Calculated properties

With r²SCAN, we obtain for a neutral magnesium monovacancy (site 1 of 4) in Ca₂Mg₄AsBi₃ (P3m1, No. 156) (30-atom supercell) a mean outward shift of the defect site's first shell of neighbours of -0.110 Å and a largest shift of a host atom of 0.200 Å.
With GGA-PBEsol, we obtain for the (101̄0) HfZr₂N₃ surface (P3̄m1, No. 164) (5.5 Å thick layer) a mean distance to the nearest neighbour of 2.073 Å, a distance between the film's outermost nuclei of 4.228 Å and a shortest distance between two atoms of 2.022 Å.
With r²SCAN, we obtain for Pb₅CdTe₆ (C2/m, No. 12) a volume of 33.8 Å³ per atom.
Calculations on VNbO₄ (Cmmm, No. 65) with GGA-PBEsol yield a magnetic moment of 0.31 μB per atom.
With PBE+D3(BJ), we obtain for a phosphorus substitutional on sulfur in NbMoSSe₃ (P3m1, No. 156) (1-in-4 replacement) a substitution energy of 1.92 eV.
With r²SCAN, we obtain for La₂FeCoSi₂ (P4̄m2, No. 115) a density of states within about 0.4 eV of the Fermi level of 0.518 states/eV per atom.
Calculations on the (110) surface of Li2AgIn (F-43m) (4.6 Å film) with r²SCAN (remark: doubtful: it includes the strain energy of another functional's geometry) yield a surface energy of 0.77 J/m².
Calculations on a sheet of SnC with GGA-PBE yield an ionization energy of 4.58 eV.
With DFT-LDA, we obtain for Zn substituting for Ge in TiGeSi (F222) (1 in 12) a density of states within about 0.4 eV of the Fermi level of 0.424 states/eV per atom.
Calculations on the (100) B27 TiSi surface (9.7 Å thick layer) with GGA-PBEsol yield a work function of 3.01 eV.
With r2SCAN+rVV10, we obtain for the (001) surface of IrGe (Pnma) (12.5 Å film) a work function of 4.77 eV.
Calculations on VWCrN₃ (P3m1, No. 156) with r²SCAN yield a density of states within about 0.4 eV of the Fermi level of 0.647 states/eV per atom.
With WC, we obtain for the (001) NaCl-type BaSe surface (13.1 Å thick layer) an ionization energy of 4.29 eV. In experiments on BaSe (cubic, Fm-3m), the ionisation energy is 4.7 eV (298 K, photoelectric threshold).
Calculations on a neutral Te vacancy (next to 3 Sb) in Ge2SbAsTe5 (P3m1) (36-atom cell) with optB88-vdW yield a calculated gap between filled and empty levels of 0.000 eV.
With r²SCAN, we obtain for a film with its surfaces parallel to the (100) planes of IrCo₂Ni (approximately 10 Å in thickness, {100}-oriented in the parent tetragonal frame, aluminum in place of the outermost cobalt) a density of states within about 0.2 eV of the Fermi level of 0.925 states/eV per atom, a spin polarisation near the Fermi level of -49.14 % and a largest spin moment on one atom of 2.013 μB.
Calculations on a film with its surfaces parallel to the (010) planes of ordered Ba₀.₅Sr₀.₅ (roughly 13 Å in thickness, a {110} face of the cubic parent, outermost barium substituted with lanthanum) with GGA-PBE yield a density of states within about 0.2 eV of the Fermi level of 1.594 states/eV per atom.
With GGA-PBE, we obtain for the (112̄0) HfNb₂VC₄ surface (R3m, No. 160) (6.3 Å thick layer) a mean distance to the nearest neighbour of 2.070 Å, a distance between the film's outermost nuclei of 4.821 Å and a shortest distance between two atoms of 1.924 Å.
Calculations on the (111) L12 AuCu₃ surface (10.9 Å thick layer) with GGA-PBE yield a surface energy of 1.14 J/m².
Calculations on wurtzite AlP with HSE yield a calculated smallest direct gap of 3.231 eV. Experimentally, AlP (phase not stated) has a smallest direct gap of 3.62 eV (77 K).
Calculations on the (112̄0) LiCoO₂ surface (P6₃mc, No. 186) (5.7 Å thick layer) with GGA-PBE yield a mean distance to the nearest neighbour of 1.864 Å, a distance between the film's outermost nuclei of 4.160 Å and a shortest distance between two atoms of 1.837 Å.
Calculations on a neutral Se-on-Te antisite in Ge3SSeTe (Cm) (24-atom cell, from the pure elements) with PET-OMAD-S (machine-learned potential) yield a formation energy of -0.31 eV.
Calculations on the (001) Pt₂Ni₃Cu surface (P2/m, No. 10) (12.5 Å thick layer) with GGA-PBEsol yield a density of states within about 0.2 eV of the Fermi level of 1.841 states/eV per atom.
With GGA-PBE, we obtain for the (101̄0) wurtzite BN surface (11.1 Å thick layer) an electron affinity of 2.59 eV. In the lab, BN (cubic, F-43m) shows an electron affinity of -0.3 eV.
Calculations on the (0001) surface of Mn3Sn (P63/mmc) (8.6 Å film) with PET-OMat-S (machine-learned potential) yield a surface energy of 1.29 J/m².